Calculated properties

(111) face of copper with one arsenic atom incorporated substitutionally in its first atomic layer | r2SCAN+rVV10 on rescaled rev-vdW-DF2 geometries (remark: the same calculation in rev-vdW-DF2 missed its lab check on pure metals) | substitutional impurity formation energy (μ_As set by gaseous AsH3 minus 3/2 H2, μ_Cu by bulk solid Cu) -1.67 eV | energy change on moving the impurity to this site from an equivalent site 4.1 Å below the surface -1.31 eV
a-InGaZnO4, reaction In-O + H2O → In-OH + H-O of one molecule with one In-O bond, at one 2.27 Å bond picked as typical, with the attacked In bonded to 6 O, and the leaving O to 2 Ga, 1 Zn and 1 In at angles of 95°, 96° and 96° to the bond | PBE0-D3(BJ) on r2SCAN+rVV10 geometries (remark: the same calculation in r2SCAN+rVV10 missed its lab check on reaction energies; a learned potential made the glass; other bonds change too; the search is unsure in glasses with a metal; the attacked bond doesn't fully break) | reaction energy relative to the gas-phase molecule and the pristine glass (negative = exothermic) 0.82 eV
Al2O3 on In0.5Ga0.5As(001) (cation-term.), O atom (bonded to 2 Al at 1.73 to 1.82 Å with an angle of 134°; 2.7 Å into the amorphous Al2O3 from the interface) in a stack | HSE06 ΔSCF (remark: atoms' shifts narrowly missed their lab check; one small model of the interface; the alloy is an ordered stand-in) | O 1s chemical shift from the average binding energy in the bulk-like region of the amorphous Al2O3 -1.39 eV
gaseous InBr3(NHMe2), name: tribromo(dimethylamine)indium | binary-encounter-Bethe (BEB) theory on Hartree-Fock orbitals with an ωB97M-V threshold (remark: not checked against measurements) | σ_max (total electron-impact ionization) 23.0 Å² | peak position of the electron-impact ionization cross section 68 eV
fluorinated bixbyite In2O3(111), with 3.4 F per nm², reaction In* + 3 F* + 2 Al(CH3)3(g) → In vacancy + InF(CH3)2(g) + 2 AlF(CH3)2(g) at a top In atom (originally bonded to 3 O and 3 F), 1.78 nm² cell | ωB97M-V//r2SCAN+rVV10 (remark: r2SCAN+rVV10 missed its lab check on which materials etch) | overall reaction energy per atom removed 3.64 eV
O vacancy in amorphous In–Zn–O with a cation ratio In:Zn of 5:1, 174-atom sample no. 2, Fermi level at the conduction band minimum, against ½O2 | HSE06 (remark: a learned potential made the glass; not checked against measurements) | formation energy of the energetically most favourable site, charge +2 1.20 eV | formation energy of the energetically most favourable site, charge 0 2.02 eV
silicon (space group Fd-3m, #227), full screw dislocation, Burgers vector 1/2⟨110⟩, line along ⟨110⟩, core structure: glide set, reconstructed with a double period, dipole array with cores 19 Å apart | r²SCAN (remark: this method missed its lab check; the lowest core is split in two, so its energy depends on the cell) | relative core energy ΔE_core (vs the r2SCAN ground-state core) 0.077 eV/Å
monoclinic zirconia (space group P21/c, #14), tungsten-for-zirconium substitution, net spin 2 μB at charge 0 and 3 μB at charge -1 | HSE06 | mass-weighted lattice relaxation ΔQ between the 0 and -1 charge states 3.71 amu^½ Å | maximum atomic displacement between charge states 0 and -1 0.36 Å
clean (110) surface of tungsten, C atom (in C2H6N; bonded to 3 H and N; one of 2 alike) of the adsorbed product of the step SiMe3(NMe2) → SiMe3* + NMe2*, coverage 0.88 per nm² | r2SCAN ΔSCF on r2SCAN+rVV10 geometries (remark: not checked against measurements; the product may have lower forms) | C 1s BE shift from C attached to 3 H and one N in TMSDMA vapor, after addition of the adsorbate-free substrate's work function -0.93 eV | initial-state contribution to the C 1s core-level shift relative to C bonded to 3 H and N in gas-phase SiMe3(NMe2), with the work function of the adsorbate-free surface added 1.75 eV | C 1s final-state shift relative to C bonded to 3 H and N in gas-phase DMATMS (vacuum-referenced by adding the adsorbate-free surface's work function) -2.68 eV
splitting of chemisorbed SiClI3 into adsorbed SiClI2 and an iodine adatom on Si-terminated TaSi2(10-12) | RPBE//rev-vdW-DF2 (remark: the reactant is unbound in this method, so this means little) | activation energy from the adsorbed reactant 0.12 eV
methylated a-SiO2 (SiOCH model) with 2.8 Si-CH3 and 1.4 OH per nm², reaction O-H* + Ru(tmm)(CO)3 → O-Ru(CO)3(tmm·H)* (Ru(tmm)(CO)3 = tricarbonyl(trimethylenemethane)ruthenium) at a full inhibitor layer of (dimethylamino)dimethyl(3,3,3-trifluoropropyl)silane (bound by SiMe2(C2H4CF3)(NMe2) + H* → SiC5H10F3* + C2H7N; 0.7 per nm²), 1.45 nm² cell | r2SCAN+rVV10 (remark: an unconfirmed saddle; one patch of a glass that a learned potential made; the slab may have a lower form) | length of the reacting H–C bond in the transition-state structure 1.52 Å | length of the reacting Ru–O bond in the transition-state structure 2.24 Å | length of the reacting O–H bond in the transition-state structure 1.13 Å | length of the reacting Ru–C bond in the transition-state structure 3.31 Å
bare ruthenium(0001), reaction Mo(cht)(CO)3 → Mo(cht)(CO)2* + CO* (Mo(cht)(CO)3 = tricarbonyl(cycloheptatriene)molybdenum), 1.01 nm² cell | optB88-vdW//r2SCAN+rVV10 (remark: r2SCAN+rVV10 missed its lab check on barriers; a higher saddle may lie on the way; a lower path may exist; the adsorbed molecule has a nearly broken bond) | activation barrier from the adsorbed state 0.60 eV
reaction Ti(cyclo[CCHCHCHCHCH])(C6H6)* → Ti(C6H6)* + cyclo[CCHCHCHCHCH]* on Si-terminated C54-TiSi2(111) | harmonic transition-state theory on RPBE//rev-vdW-DF2 (remark: the saddle has no imaginary mode on a rigid slab) | log10 of the rate constant of the forward reaction in s⁻¹ at 200 °C 10.7 | log10 of the rate constant of the forward reaction in s⁻¹ at 300 °C 11.0 | log10 of the rate constant of the forward reaction in s⁻¹ at 400 °C 11.2 | log₁₀(k_−1/s⁻¹), reverse step, per site with θ = 1 for each reacting adsorbate, T = 300 °C 0.8
the gas-phase silylation RhCp(CO)2 + SiH4 → Rh(SiH3)(CO)2 + CpH | ωB97M-V//ωB97X-D3(BJ) (remark: not checked against measurements) | enthalpy of reaction at 298 K 125.1 kJ/mol | Gibbs free energy of reaction at 100 °C and 1 bar 109.9 kJ/mol | Gibbs free energy of reaction at 200 °C and 1 bar 106.0 kJ/mol | Gibbs free energy of reaction at 300 °C and 1 bar 102.1 kJ/mol | Gibbs free energy of reaction at 400 °C and 1 bar 98.3 kJ/mol
gallium nitride, iridium interstitial, net spin 1 μB at charge 0 and 0 μB at charge -1 | DD-r2SCAN (remark: such barriers missed their lab check, and real ones can be far lower) | classical barrier for electron capture at charge state 0 (configuration-coordinate diagram) 0.02 eV | Marcus electron-capture barrier, q = 0 0.02 eV | Marcus barrier for valence-band hole capture by the -1 charge state 1.92 eV
Rh3Te8 (space group R-3, #148), r2SCAN structure | r2SCAN + Boltzmann transport with a constant mean free path (remark: not checked against measurements; without dispersion, so weakly bound layers or chains may lie too far apart) | transverse Lorentz-force magnetoresistance Δρ/ρ (mean over three axes, B × MFP = 100 T nm) 0.52 % | transverse Lorentz-force magnetoresistance Δρ/ρ (mean over three axes, B × MFP = 1000 T nm) 21 % | orbital Δρ/ρ (B ∥ I, three-axis average, Bℓ = 100 T nm) 0.35 % | orbital Δρ/ρ (B ∥ I, three-axis average, Bℓ = 1000 T nm) 7.9 %